Relaxed structures from a DFT study of CH3CHNCH3 adsorbed on Al-terminated Ni2Al3(10-11)

They can include metastable forms and reference structures, such as a clean host or a free molecule. Learned potentials proposed many of the starting structures, and made any amorphous part.

A slab (Al60C3H7NNi30), relaxed in rev-vdW-DF2 with the first 50 atoms held:
101
Lattice="11.7163 0 0 -5.5533 10.3166 0 0 0 25" pbc="T T F"
Al 5.361 1.13 6
Al 1.908 3.193 6
Al -1.546 5.256 6
Al 6.716 7.32 6
Al 3.262 9.383 6
Al 2.685 0.572 6.107
Al 8.154 1.882 6.054
Al -0.769 2.635 6.107
Al 4.7 3.946 6.054
Al 7.493 4.698 6.107
Al 1.246 6.009 6.054
Al 4.039 6.762 6.107
Al -2.208 8.072 6.054
Al 0.585 8.825 6.107
Al 6.055 10.136 6.054
Ni 9.837 0.777 7.418
Ni 6.383 2.841 7.418
Ni 2.929 4.904 7.418
Ni -0.524 6.967 7.418
Ni -3.978 9.031 7.418
Ni 7.162 0.221 7.528
Ni 3.708 2.284 7.528
Ni 0.254 4.348 7.528
Ni -3.2 6.411 7.528
Ni 5.063 8.474 7.528
Al 2.598 0.427 8.839
Al -0.856 2.49 8.839
Al 7.407 4.553 8.839
Al 3.953 6.617 8.839
Al 0.499 8.68 8.839
Al 5.391 1.179 8.892
Al 8.184 1.932 8.946
Al 1.937 3.243 8.892
Al 4.73 3.995 8.946
Al -1.517 5.306 8.892
Al 1.276 6.059 8.946
Al 6.746 7.369 8.892
Al -2.178 8.122 8.946
Al 3.292 9.433 8.892
Al 6.085 10.185 8.946
Ni 7.074 0.074 10.257
Ni 3.62 2.138 10.257
Ni 0.166 4.201 10.257
Ni -3.287 6.264 10.257
Ni 4.975 8.328 10.257
Ni 0.945 1.582 10.366
Ni 9.207 3.645 10.366
Ni 5.753 5.708 10.366
Ni 2.299 7.771 10.366
Ni -1.155 9.835 10.366
Al 1.203 5.934 11.649
Al -2.251 7.98 11.629
Al 2.615 0.456 11.707
Al 8.092 1.8 11.685
Al -0.85 2.511 11.698
Al 1.963 3.291 11.746
Al 4.655 3.841 11.657
Al 7.414 4.553 11.708
Al 6.776 7.404 11.743
Al 0.514 8.697 11.712
Al 3.326 9.512 11.697
Al 6.002 10.039 11.655
Al 5.425 1.198 11.807
Al -1.488 5.342 11.785
Al 3.971 6.675 11.756
Ni 0.859 1.428 13.132
Ni 5.649 5.533 13.143
Ni 9.912 0.865 13.249
Ni 9.104 3.469 13.226
Ni -3.956 9.101 13.228
Ni -1.275 9.642 13.162
Ni 6.446 2.885 13.301
Ni 2.978 4.958 13.256
Ni -0.472 7.063 13.3
Ni 2.176 7.59 13.273
Al 3.526 9.227 14.32
Al 1.982 3.116 14.446
Al 1.068 5.675 14.421
Al 6.56 7.38 14.423
Al -2.427 7.779 14.387
Al 0.639 8.958 14.447
Al 2.655 0.54 14.485
Al 5.189 1.174 14.539
Al 8.095 1.667 14.541
Al -0.685 2.719 14.456
Al 4.623 3.772 14.475
Al 7.51 4.805 14.451
Al -1.57 5.245 14.496
Al 6.007 10.039 14.502
Al 4.021 6.663 14.578
N 6.137 0.051 15.882
C 7.404 0.774 16.264
H 8.137 0.025 16.638
H -1.033 9.258 16.703
H 6.44 2.568 17.069
C -0.165 9.841 17.051
C 7.191 1.814 17.366
H 8.135 2.35 17.556
H 5.007 0.334 17.692
H 0.48 9.18 17.657
H 6.868 1.378 18.326

A slab (Al60C3H7NNi30), relaxed in rev-vdW-DF2 with the first 50 atoms held:
101
Lattice="11.7163 0 0 -5.5533 10.3166 0 0 0 25" pbc="T T F"
Al 5.361 1.13 6
Al 1.908 3.193 6
Al -1.546 5.256 6
Al 6.716 7.32 6
Al 3.262 9.383 6
Al 2.685 0.572 6.107
Al 8.154 1.882 6.054
Al -0.769 2.635 6.107
Al 4.7 3.946 6.054
Al 7.493 4.698 6.107
Al 1.246 6.009 6.054
Al 4.039 6.762 6.107
Al -2.208 8.072 6.054
Al 0.585 8.825 6.107
Al 6.055 10.136 6.054
Ni 9.837 0.777 7.418
Ni 6.383 2.841 7.418
Ni 2.929 4.904 7.418
Ni -0.524 6.967 7.418
Ni -3.978 9.031 7.418
Ni 7.162 0.221 7.528
Ni 3.708 2.284 7.528
Ni 0.254 4.348 7.528
Ni -3.2 6.411 7.528
Ni 5.063 8.474 7.528
Al 2.598 0.427 8.839
Al -0.856 2.49 8.839
Al 7.407 4.553 8.839
Al 3.953 6.617 8.839
Al 0.499 8.68 8.839
Al 5.391 1.179 8.892
Al 8.184 1.932 8.946
Al 1.937 3.243 8.892
Al 4.73 3.995 8.946
Al -1.517 5.306 8.892
Al 1.276 6.059 8.946
Al 6.746 7.369 8.892
Al -2.178 8.122 8.946
Al 3.292 9.433 8.892
Al 6.085 10.185 8.946
Ni 7.074 0.074 10.257
Ni 3.62 2.138 10.257
Ni 0.166 4.201 10.257
Ni -3.287 6.264 10.257
Ni 4.975 8.328 10.257
Ni 0.945 1.582 10.366
Ni 9.207 3.645 10.366
Ni 5.753 5.708 10.366
Ni 2.299 7.771 10.366
Ni -1.155 9.835 10.366
Al 8.09 1.821 11.649
Al 4.65 3.885 11.645
Al 2.626 0.422 11.718
Al -0.832 2.537 11.715
Al 1.98 3.278 11.735
Al 7.392 4.569 11.714
Al 1.183 5.907 11.663
Al -2.233 7.992 11.653
Al 3.335 9.516 11.665
Al 6.026 10.037 11.655
Al 5.396 1.24 11.778
Al -1.506 5.354 11.768
Al 4.004 6.664 11.764
Al 6.789 7.391 11.795
Al 0.511 8.749 11.771
Ni 2.201 7.616 13.043
Ni 9.908 0.879 13.202
Ni 0.856 1.411 13.163
Ni 9.093 3.472 13.218
Ni 2.963 4.972 13.206
Ni 6.442 2.933 13.288
Ni 5.563 5.521 13.344
Ni -0.455 7.03 13.263
Ni -3.94 9.111 13.3
Ni -1.245 9.585 13.337
Al 3.336 9.348 14.269
Al 2.774 0.708 14.438
Al 8.031 1.596 14.429
Al 1.818 3.228 14.409
Al 4.46 3.558 14.379
Al 7.581 4.897 14.422
Al -2.46 7.655 14.384
Al 5.465 1.019 14.476
Al -0.757 2.638 14.5
Al -1.442 5.192 14.463
Al 6.457 7.399 14.492
Al 5.938 10.001 14.477
Al 1.19 5.848 14.561
Al 3.737 6.739 14.719
Al 0.685 8.687 14.693
N 2.174 6.598 16.106
C 1.378 7.833 16.474
H 2.901 4.79 16.942
H 0.466 7.461 16.99
H 3.063 9.132 16.985
C 2.438 5.734 17.275
C 2.119 8.762 17.43
H 1.503 9.646 17.658
H 1.5 5.485 17.803
H 3.124 6.214 17.991
H 2.38 8.281 18.389

A slab (Al60C3H7NNi30), relaxed in rev-vdW-DF2 with the first 50 atoms held:
101
Lattice="11.7163 0 0 -5.5533 10.3166 0 0 0 25" pbc="T T F"
Al 5.361 1.13 6
Al 1.908 3.193 6
Al -1.546 5.256 6
Al 6.716 7.32 6
Al 3.262 9.383 6
Al 2.685 0.572 6.107
Al 8.154 1.882 6.054
Al -0.769 2.635 6.107
Al 4.7 3.946 6.054
Al 7.493 4.698 6.107
Al 1.246 6.009 6.054
Al 4.039 6.762 6.107
Al -2.208 8.072 6.054
Al 0.585 8.825 6.107
Al 6.055 10.136 6.054
Ni 9.837 0.777 7.418
Ni 6.383 2.841 7.418
Ni 2.929 4.904 7.418
Ni -0.524 6.967 7.418
Ni -3.978 9.031 7.418
Ni 7.162 0.221 7.528
Ni 3.708 2.284 7.528
Ni 0.254 4.348 7.528
Ni -3.2 6.411 7.528
Ni 5.063 8.474 7.528
Al 2.598 0.427 8.839
Al -0.856 2.49 8.839
Al 7.407 4.553 8.839
Al 3.953 6.617 8.839
Al 0.499 8.68 8.839
Al 5.391 1.179 8.892
Al 8.184 1.932 8.946
Al 1.937 3.243 8.892
Al 4.73 3.995 8.946
Al -1.517 5.306 8.892
Al 1.276 6.059 8.946
Al 6.746 7.369 8.892
Al -2.178 8.122 8.946
Al 3.292 9.433 8.892
Al 6.085 10.185 8.946
Ni 7.074 0.074 10.257
Ni 3.62 2.138 10.257
Ni 0.166 4.201 10.257
Ni -3.287 6.264 10.257
Ni 4.975 8.328 10.257
Ni 0.945 1.582 10.366
Ni 9.207 3.645 10.366
Ni 5.753 5.708 10.366
Ni 2.299 7.771 10.366
Ni -1.155 9.835 10.366
Al 8.108 1.808 11.65
Al 5.993 10.054 11.631
Al 2.616 0.455 11.705
Al 5.421 1.225 11.75
Al -0.845 2.518 11.72
Al 4.631 3.856 11.658
Al 7.447 4.592 11.749
Al -1.465 5.381 11.683
Al 1.203 5.916 11.69
Al 3.951 6.627 11.71
Al 6.763 7.41 11.747
Al -2.266 7.983 11.651
Al 0.515 8.694 11.701
Al 1.941 3.285 11.795
Al 3.31 9.475 11.786
Ni 5.651 5.535 13.143
Ni -1.251 9.682 13.14
Ni 0.831 1.388 13.161
Ni 2.194 7.596 13.231
Ni -3.93 9.085 13.227
Ni 9.897 0.874 13.306
Ni 6.405 2.914 13.262
Ni 9.106 3.442 13.269
Ni 2.943 4.983 13.293
Ni -0.473 7.07 13.259
Al -1.759 5.384 14.303
Al 5.255 1.163 14.449
Al 7.941 1.567 14.423
Al 6.815 7.228 14.434
Al 5.907 9.824 14.396
Al 2.672 0.531 14.476
Al -0.671 2.749 14.474
Al 2.031 3.066 14.512
Al 4.584 3.805 14.483
Al 4.118 6.816 14.46
Al -2.288 7.953 14.478
Al 0.624 8.944 14.457
Al 3.271 9.355 14.494
Al 7.436 4.66 14.555
Al 1.098 5.855 14.57
N 0.627 3.359 15.899
C 0.752 4.807 16.309
H 0.7 1.399 16.722
H -1.362 5.143 16.813
H 1.717 4.882 16.858
C 0.655 2.445 17.067
C -0.352 5.284 17.246
H -0.241 6.361 17.449
H -0.244 2.56 17.694
H 1.547 2.64 17.688
H -0.35 4.761 18.218

A slab (Al60C3H7NNi30), relaxed in rev-vdW-DF2 with the first 50 atoms held:
101
Lattice="11.7163 0 0 -5.5533 10.3166 0 0 0 25" pbc="T T F"
Al 5.361 1.13 6
Al 1.908 3.193 6
Al -1.546 5.256 6
Al 6.716 7.32 6
Al 3.262 9.383 6
Al 2.685 0.572 6.107
Al 8.154 1.882 6.054
Al -0.769 2.635 6.107
Al 4.7 3.946 6.054
Al 7.493 4.698 6.107
Al 1.246 6.009 6.054
Al 4.039 6.762 6.107
Al -2.208 8.072 6.054
Al 0.585 8.825 6.107
Al 6.055 10.136 6.054
Ni 9.837 0.777 7.418
Ni 6.383 2.841 7.418
Ni 2.929 4.904 7.418
Ni -0.524 6.967 7.418
Ni -3.978 9.031 7.418
Ni 7.162 0.221 7.528
Ni 3.708 2.284 7.528
Ni 0.254 4.348 7.528
Ni -3.2 6.411 7.528
Ni 5.063 8.474 7.528
Al 2.598 0.427 8.839
Al -0.856 2.49 8.839
Al 7.407 4.553 8.839
Al 3.953 6.617 8.839
Al 0.499 8.68 8.839
Al 5.391 1.179 8.892
Al 8.184 1.932 8.946
Al 1.937 3.243 8.892
Al 4.73 3.995 8.946
Al -1.517 5.306 8.892
Al 1.276 6.059 8.946
Al 6.746 7.369 8.892
Al -2.178 8.122 8.946
Al 3.292 9.433 8.892
Al 6.085 10.185 8.946
Ni 7.074 0.074 10.257
Ni 3.62 2.138 10.257
Ni 0.166 4.201 10.257
Ni -3.287 6.264 10.257
Ni 4.975 8.328 10.257
Ni 0.945 1.582 10.366
Ni 9.207 3.645 10.366
Ni 5.753 5.708 10.366
Ni 2.299 7.771 10.366
Ni -1.155 9.835 10.366
Al -2.271 8.01 11.648
Al 6.004 10.075 11.644
Al 2.584 0.443 11.714
Al 8.091 1.779 11.667
Al 4.675 3.866 11.654
Al -1.475 5.388 11.671
Al 1.216 5.911 11.655
Al 3.981 6.612 11.719
Al 0.523 8.727 11.715
Al 3.334 9.467 11.737
Al 5.403 1.228 11.766
Al -0.806 2.535 11.761
Al 1.98 3.265 11.793
Al 7.417 4.62 11.768
Al 6.751 7.43 11.778
Ni 9.11 3.492 13.037
Ni 9.869 0.846 13.208
Ni -0.452 7.071 13.202
Ni 2.213 7.602 13.163
Ni -1.27 9.66 13.216
Ni 0.756 1.396 13.341
Ni 6.456 2.901 13.269
Ni 2.968 4.983 13.303
Ni 5.664 5.459 13.34
Ni -3.92 9.123 13.286
Al -1.465 5.225 14.28
Al 2.771 0.766 14.422
Al 4.452 3.529 14.386
Al 4.129 6.899 14.441
Al -2.332 7.784 14.43
Al 3.173 9.419 14.415
Al 5.815 9.749 14.377
Al 5.465 1.063 14.455
Al 1.657 3.269 14.492
Al 1.133 5.878 14.479
Al 6.819 7.213 14.477
Al 0.599 8.83 14.499
Al 8.101 1.722 14.582
Al -1.068 2.621 14.704
Al 7.606 4.566 14.677
N 9.097 2.481 16.104
C 8.34 3.748 16.459
H 9.06 4.465 16.907
H 10.074 0.808 16.955
H 6.491 2.759 17.089
C 9.485 1.681 17.282
C 7.216 3.502 17.465
H 6.664 4.441 17.635
H 8.614 1.3 17.838
H 10.105 2.281 17.971
H 7.57 3.152 18.45

A slab (Al60C3H7NNi30), relaxed in rev-vdW-DF2 with the first 50 atoms held:
101
Lattice="11.7163 0 0 -5.5533 10.3166 0 0 0 25" pbc="T T F"
Al 5.361 1.13 6
Al 1.908 3.193 6
Al -1.546 5.256 6
Al 6.716 7.32 6
Al 3.262 9.383 6
Al 2.685 0.572 6.107
Al 8.154 1.882 6.054
Al -0.769 2.635 6.107
Al 4.7 3.946 6.054
Al 7.493 4.698 6.107
Al 1.246 6.009 6.054
Al 4.039 6.762 6.107
Al -2.208 8.072 6.054
Al 0.585 8.825 6.107
Al 6.055 10.136 6.054
Ni 9.837 0.777 7.418
Ni 6.383 2.841 7.418
Ni 2.929 4.904 7.418
Ni -0.524 6.967 7.418
Ni -3.978 9.031 7.418
Ni 7.162 0.221 7.528
Ni 3.708 2.284 7.528
Ni 0.254 4.348 7.528
Ni -3.2 6.411 7.528
Ni 5.063 8.474 7.528
Al 2.598 0.427 8.839
Al -0.856 2.49 8.839
Al 7.407 4.553 8.839
Al 3.953 6.617 8.839
Al 0.499 8.68 8.839
Al 5.391 1.179 8.892
Al 8.184 1.932 8.946
Al 1.937 3.243 8.892
Al 4.73 3.995 8.946
Al -1.517 5.306 8.892
Al 1.276 6.059 8.946
Al 6.746 7.369 8.892
Al -2.178 8.122 8.946
Al 3.292 9.433 8.892
Al 6.085 10.185 8.946
Ni 7.074 0.074 10.257
Ni 3.62 2.138 10.257
Ni 0.166 4.201 10.257
Ni -3.287 6.264 10.257
Ni 4.975 8.328 10.257
Ni 0.945 1.582 10.366
Ni 9.207 3.645 10.366
Ni 5.753 5.708 10.366
Ni 2.299 7.771 10.366
Ni -1.155 9.835 10.366
Al 8.102 1.801 11.647
Al 4.643 3.863 11.645
Al 1.189 5.924 11.633
Al -2.252 7.984 11.636
Al 6.005 10.041 11.623
Al 2.605 0.427 11.687
Al -0.829 2.534 11.737
Al 7.413 4.564 11.711
Al 3.974 6.621 11.711
Al 0.499 8.713 11.708
Al 3.316 9.473 11.746
Al 5.41 1.222 11.769
Al 1.957 3.277 11.79
Al -1.496 5.341 11.802
Al 6.772 7.4 11.772
Ni 2.224 7.643 13.094
Ni 9.855 0.805 13.226
Ni 0.821 1.389 13.156
Ni 9.138 3.463 13.235
Ni 5.642 5.497 13.233
Ni -1.282 9.664 13.203
Ni 6.412 2.925 13.273
Ni 2.953 4.978 13.305
Ni -0.48 7.053 13.252
Ni -3.913 9.096 13.259
Al 2.717 0.723 14.412
Al 7.995 1.636 14.425
Al 4.453 3.588 14.415
Al 1.193 5.975 14.414
Al -2.364 7.767 14.417
Al 5.886 9.822 14.377
Al 5.377 1.08 14.476
Al -0.851 2.44 14.528
Al 1.704 3.253 14.535
Al 7.57 4.761 14.456
Al 4.08 6.852 14.456
Al 6.714 7.286 14.479
Al 0.604 8.856 14.475
Al 3.215 9.364 14.464
Al -1.456 5.214 14.575
N 0.173 3.202 15.973
C -0.542 4.48 16.318
H 0.211 5.207 16.706
H 1.158 1.522 16.809
C 0.608 2.415 17.148
H 9.357 3.55 17.107
C -1.601 4.296 17.409
H -2.131 5.247 17.573
H -0.243 2.078 17.76
H 1.285 3.014 17.783
H -1.184 3.98 18.38
